DFT results

methylated amorphous SiO2 (a model of SiOCH), with 2.8 Si-CH3 and 1.4 OH per nm², NH3 adsorbed on a full inhibitor layer of bis(dimethylamino)dimethylsilane (bound by SiMe2(NMe2)2 + H* → SiC4H12N* + C2H7N; 0.7 per nm²), 1.45 nm² cell
functional: r²SCAN+rVV10
remark: one patch of a glass that a learned potential made; the slab may have a lower form
closest H···O contact, H of the molecule to O of the surface: 2.44 Å
net charge of the adsorbed molecule by Bader charge analysis: 0.01 e